Simulation summary

When NbTa₂CN₂ (space group No. 6) ((100) in-plane biaxial strain of +3%) is calculated with PET-OMat-S (machine-learned potential), the total energy per atom referenced to zero strain is 36.10 meV/atom and the mean in-plane normal stress in the tension-positive convention is 14.92 GPa.